[DFT-PBEsol] beta-Ge3N4 (P63/m): volume = 12.4 Å³/atom